formula; space group; theory; theoretical E_g^dir [eV]
NaAg₂Br₂I; P3m1; DFT-PBEsol; 1.241